isolated Ta atom adsorbed at the B-type ledge of Hf(0001) (triangular microfacet geometry); DFT (PBEsol) (remark: the adatom is metastable, as it's lower once it enters or rearranges the surface); distance to the nearest Hf atom (at the step's foot): 2.68 Å; magnitude of its Hirshfeld spin moment (at the step's foot): 0.00 μB